lithium cadmium telluride Li2CdTe2 [#11], pressurized to 0.5 GPa by r2SCAN meta-GGA => mean atomic volume 27 Å³/atom
Fe2Pt3Ni2 [I4mm] by PET-OMat-S (machine-learned potential) => mean atomic volume 13 Å³/atom
Mg2Sn2P3Sb [#5] by MACE-MPA-0 (machine-learned potential) => mean atomic volume 27 Å³/atom
Sn2GeSeTe2 [P3m1], -2% biaxial strain in the (0001) plane by HSE06 hybrid DFT => mean atomic volume 29 Å³/atom